When Cd replacing Si (Cd$_\text{Si}$) in β-SiC (charge +1, 3 unpaired electrons) is calculated with HSE06 (partly with r2SCAN force constants) + T-matrix (remark: not checked against measurements; the defect's scattering is probably a little low; a weak resonance can come from the cell's size; leaves out scattering by the defect's spin or reorientation; from a small supercell, whose images affect the defect strongly), the phonon frequency at the scattering resonance is 3.8 THz.